Crystal & Symmetry & Functional & Formation energy [eV per atom] & observed \\
\hline
La2HgPdO6 & P21/c & r2SCAN & -2.1 & - \\
In$_2$PdPt & #63 & r2SCAN & -0.5 & - \\
α-sodium aluminum dioxide & - & r2SCAN & -2.8 & NaAlO2 (Pna21): formation enthalpy -2.9468 eV/atom (298 K) \\
LaNbO$_4$ (lanthanum orthoniobate) & #141 & r2SCAN+rVV10 & -3.4 & - \\
BaCuSi$_2$O$_6$ (Chinese purple) & #139 & r2SCAN+U & -2.8 & - \\
NaRh2O4 & Pmmn & r2SCAN & -1.2 & - \\
BeMgNaScSe$_5$Zn & #6 & r2SCAN & -1.3 & - \\
Al$_7$Ca$_6$Cu$_{16}$ & #225 & r2SCAN & -0.2 & - \\